Computed values

r2SCAN shifted to the HSE06 gap predicts that GaO7SbY2 (space group Imma) has a static index of refraction (electronic only) of 1.95, an electronic dielectric constant of 3.79, a refractive index at a wavelength of 589 nm of 1.98, a long-wavelength birefringence of 0.028, a birefringence (λ = 589 nm) of 0.030 and a reciprocal dispersive power of 43.

r2SCAN shifted to the HSE06 gap gives BiCu3O6Sr2 (space group P4/mmm) a static index of refraction (electronic only) of 2.32, an electronic dielectric constant of 5.38, a refractive index at a wavelength of 589 nm of 2.50, a long-wavelength birefringence of 0.292, a birefringence (λ = 589 nm) of 0.434 and a lowest photon energy with direct absorption coefficient α_dir ≥ 1 μm⁻¹ of 2.59 eV.

r2SCAN+rVV10 shifted to the HSE06 gap gives Ba2SiP2 (space group P21/c) a static index of refraction (electronic only) of 3.05, an electronic dielectric constant of 9.29, a refractive index at a wavelength of 589 nm of 3.23, a long-wavelength birefringence of 0.379, a birefringence (λ = 589 nm) of 1.487 and a lowest photon energy with direct absorption coefficient α_dir ≥ 1 μm⁻¹ of 1.17 eV.

r2SCAN shifted to the HSE06 gap gives O14Rb3V5 (space group P31m) a static index of refraction (electronic only) of 2.02, an electronic dielectric constant of 4.10, a refractive index at a wavelength of 589 nm of 2.12, a long-wavelength birefringence of 0.105, a birefringence (λ = 589 nm) of 0.174 and a reciprocal dispersive power of 13.

r2SCAN shifted to the HSE06 gap gives Gd2S3 (gadolinium(III) sulfide) (space group Pnma) a static index of refraction (electronic only) of 2.69, an electronic dielectric constant of 7.21, a refractive index at a wavelength of 589 nm of 2.94, a long-wavelength birefringence of 0.038, a birefringence (λ = 589 nm) of 0.036 and a lowest photon energy with direct absorption coefficient α_dir ≥ 1 μm⁻¹ of 2.01 eV.

r2SCAN shifted to the HSE06 gap predicts that Rb2Cu(SO4)2·6H2O (space group P2_1/c) has a static index of refraction (electronic only) of 1.47, an electronic dielectric constant of 2.16, a refractive index at a wavelength of 589 nm of 1.48, a long-wavelength birefringence of 0.008, a birefringence (λ = 589 nm) of 0.008 and a reciprocal dispersive power of 98. Measurements on it find a refractive index of 1.5036 (at 589 nm, greatest principal value) and a size of the birefringence of 0.015 (monoclinic Tutton's salt, single crystal, at 589 nm).

r2SCAN+rVV10 shifted to the HSE06 gap predicts that H4KN2Rb (space group Pm) has a static index of refraction (electronic only) of 1.61, an electronic dielectric constant of 2.59, a refractive index at a wavelength of 589 nm of 1.64, a long-wavelength birefringence of 0.080, a birefringence (λ = 589 nm) of 0.109 and a reciprocal dispersive power of 28.

r2SCAN shifted to the HSE06 gap gives AsFNi (space group P2_1) a static index of refraction (electronic only) of 4.24, an electronic dielectric constant of 18.0, a refractive index at a wavelength of 589 nm of 4.66, a long-wavelength birefringence of 1.809, a birefringence (λ = 589 nm) of 2.588 and a lowest photon energy with direct absorption coefficient α_dir ≥ 1 μm⁻¹ of 1.09 eV.

r2SCAN+U shifted to the HSE06 gap predicts that Ca2FeCrO5 (space group Pnma) has a static index of refraction (electronic only) of 2.01, an electronic dielectric constant of 4.03, a refractive index at a wavelength of 589 nm of 2.07, a long-wavelength birefringence of 0.079, a birefringence (λ = 589 nm) of 0.104 and a reciprocal dispersive power of 22.

r2SCAN+rVV10 shifted to the HSE06 gap gives Rb6Pd3Br4Cl8 (space group Amm2) a static index of refraction (electronic only) of 1.74, an electronic dielectric constant of 3.04, a refractive index at a wavelength of 589 nm of 1.79, a long-wavelength birefringence of 0.231, a birefringence (λ = 589 nm) of 0.279 and a reciprocal dispersive power of 21.

r2SCAN+rVV10 shifted to the HSE06 gap predicts that KNa2RuCl6 (space group R3) has a static index of refraction (electronic only) of 1.76, an electronic dielectric constant of 3.09, a refractive index at a wavelength of 589 nm of 1.83, a long-wavelength birefringence of 0.020, a birefringence (λ = 589 nm) of 0.071 and a lowest photon energy with direct absorption coefficient α_dir ≥ 1 μm⁻¹ of 2.22 eV.

r2SCAN+rVV10 shifted to the HSE06 gap gives BaBiFMg (space group P4/nmm) a static index of refraction (electronic only) of 2.80, an electronic dielectric constant of 7.82, a refractive index at a wavelength of 589 nm of 3.29, a long-wavelength birefringence of 0.129, a birefringence (λ = 589 nm) of 0.299 and a lowest photon energy with direct absorption coefficient α_dir ≥ 1 μm⁻¹ of 2.25 eV.